Simulation summary

Within r2SCAN, for the best-conducting or the mean polarisation, cubic LiN8Ti6 (space group Fm-3m) is found to have an energy of the lowest plasmon for the best-conducting or the mean polarisation of 1.28 eV. tetragonal N36Sc17Ti18 (space group I-4m2) (wavelength: 633, thickness: 10) was studied in PBEsol, for the best-conducting or the mean polarisation, where its energy of the lowest plasmon for the best-conducting or the mean polarisation equals 1.66 eV.